With HISS, we obtain for an O vacancy near the interface of amorphous SiO2 on amorphous InGaZnO4 (6.3 Å into the amorphous InGaZnO4 from interface 2) (remark: one site in one model; one charge is only metastable; the glass itself may hold the carrier; an unsure charge correction; a lower structure may be missing; the same calculation in HSE06 missed its lab check) a (+2/0) charge transition level above the VBM of amorphous InGaZnO4 of 3.78 eV.